Calculated properties

vdW-DF2 predicts that Po3TeSe8 (space group No. 10) has a Voigt–Reuss–Hill shear modulus of 10.82 GPa, a VRH Young's modulus of 28.13 GPa, an ω_max(Γ) of the simulation cell of 176.4 cm^-1, a mixing enthalpy with respect to R-3m TeSe2 and R-3m PoSe2 of 1.304 meV/atom and a Voigt-Reuss-Hill Poisson ratio ν_VRH of 0.300.

HSE06 predicts that CaScLi2Ga2 (space group No. 164) (+4.5% biaxial (0001) strain at constant perpendicular cell length) has a lowest zone-center optical phonon frequency (negative if imaginary) of 60.44 cm^-1.

PBEsol predicts that B1 calcium selenide has a cell volume per atom of 25.3 Å3/atom.

SevenNet-l3i5 (machine-learned potential) predicts that MgNi2Ga (space group P4/mmm) has a B0 of 139 GPa.

r²SCAN gives Cs2Ag2Cd2Te3Se (space group No. 5) an E_form of -0.76 eV atom⁻¹.

Experiment gives HfNb (phase not stated) a band gap of 0 eV (a metal, no gap). HSE06 predicts that HfNb (space group No. 65) has a theoretical E_gap of 0.00 eV.

CHGNet 0.3.0 (machine-learned potential) gives Mo4W5 (space group P-3m1) (+3% shear strain between [1-100] and [0001]) a strain energy of 2.179 meV/atom and a shearing stress of 1.512 GPa.

rVV10 predicts that MgWSe4 (space group No. 15) (remark: doubtful: the gap is so narrow that the bands may be crossed or inverted) has a theoretical E_gap of 0.10 eV.

PET-OMAD-S (machine-learned potential) gives K2CdSiS4 (space group I-42m) a single-crystal elastic constant C44 of 7.94 GPa, a Voigt-Reuss-Hill Poisson ratio ν_VRH of 0.293, an aggregate compressional wave velocity VP of 3.821 km s⁻¹, a shear sound speed (polycrystalline) of 2.067 km s⁻¹ and a Debye temperature from elastic constants of 240.2 K.

SG4 predicts that W3Ta8Mo (space group Immm) has an E_form of -0.07 eV atom⁻¹.

PBEsol gives MgSc3C (space group No. 221) a cell volume per atom of 19.1 Å3/atom.

HSE06 predicts that CsPbInCl6 (space group No. 149) (-0.8% strain applied along the [11-20] axis) has a theoretical direct band gap of 4.813 eV, a strain energy of 0.078 meV/atom and a uniaxial stress (+ tensile, − compressive) of -0.082 GPa.

N12-SX predicts that ordered BaS0.5Se0.5 (space group No. 166) (-0.8% strain applied along the [0001] axis) has a theoretical direct band gap of 3.233 eV.

rVV10 gives orthorhombic CuGeO3 (space group Pmma) (-0.5% biaxial strain in the (001) plane) (remark: not the ground state) a lowest zone-center optical phonon frequency (negative if imaginary) of 59.16 cm^-1.

r²SCAN predicts that Ru2RhAl3 (space group No. 65) has an electronic DOS in a window of about ±0.2 eV centered on the Fermi energy of 0.609 states/eV per atom, a directionally averaged bare plasma frequency of 6.357 eV and an orientation-averaged ρλ product of 8.331 10⁻¹⁶ Ω m².

PBEsol gives Rb2LiIrBr6 (space group P-3m1) (on the lattice of Cs2LiIrBr6) (remark: without LO-TO splitting) a highest Γ-point phonon frequency of 271 cm^-1.

r²SCAN predicts that PdAu (space group No. 51) (remark: without LO-TO splitting) has a highest Γ-point phonon frequency of 183 cm^-1.

HSE06 gives barium hexafluorostannate (space group No. 166) a theoretical direct band gap of 7.553 eV.

PBEsol predicts that LiBiTi2O6 (space group No. 99) (remark: without LO-TO splitting) has a highest Γ-point phonon frequency of 794 cm^-1.

HSE06 predicts that LiNbO3-type zinc metagermanate (space group No. 161) has a theoretical E_gap of 3.68 eV.

HSE06 predicts that TaCuAl (space group No. 74) (remark: without LO-TO splitting) has a highest Γ-point phonon frequency of 502 cm^-1.

PBE0 gives Mg2Cd4Se3STe2 (space group No. 1) (remark: doubtful: it includes the strain energy of another functional's geometry) a mixing enthalpy with respect to Imm2 MgCd2S2Te and Imm2 MgCd2Se2Te of 1.427 meV/atom.

HSE06 gives ZrSnO4 (space group No. 119) (+0.8% biaxial strain parallel to (001)) a theoretical E_gap of 4.85 eV.

r²SCAN gives ordered Sc0.6Al0.4N (space group No. 166) (+3% biaxial strain parallel to (0001)) a lowest zone-center optical phonon frequency (negative if imaginary) of 116.5 cm^-1.